Simulation summary

When tetragonal TaAlBa2O6 (space group P4/mmm, no. 123) (+1% equibiaxial strain in (100)) is calculated with vdW-DF-C09 (remark: doubtful), the hole mass (harmonic mean over directions) is 1.354 m_e.